Computed values

GaAs, substitutional F impurity at the As site, charge 0 by DFT (r2SCAN) (remark: such values missed their lab check; one k-point can split like atoms by about 0.3 eV) => average change in arsenic 3d binding energy from its perfect-crystal value for 4 atoms 3.7 Å from the defect center (initial-state approximation) 0.04 eV, average change in arsenic 3d binding energy from its perfect-crystal value for 2 atoms 3.8 Å from the defect center (initial-state approximation) 0.03 eV, average change in arsenic 3d binding energy from its perfect-crystal value for 2 atoms 3.9 Å from the defect center (initial-state approximation) 0.14 eV, initial-state ΔBE(As 3d) vs. defect-free crystal (single atom at r = 4.4 Å from defect center) -0.11 eV